formula; symmetry; method; theoretical E_g [eV]
CsLu(SeO4)2; P-3; HSE06 hybrid DFT; 6.19